{"formula": "Q³ α-cristobalite SiO2(101) surface (4.9 SiOH nm⁻²)", "case": "band of the Hf-O stretch of OH bonded to Hf (mixed with the bend of OH bonded to Hf; the 2nd highest in wavenumber of 3 such; one mode per cell) at the reacting site after the step O-HfCl(OH)2* + H2O → O-Hf(OH)3* + HCl (earlier: HfCl4 binds at O-H and loses Cl as HCl, then H2O replaces the grafted group's Cl with OH, releasing HCl (twice)), 1.6 nm² cell", "xc": "PBEsol", "remark": "not checked against measurements; the product may have lower forms; rough, from few k-points", "integrated IR absorption intensity per cell, summed over both in-plane polarisations [km/mol]": 78}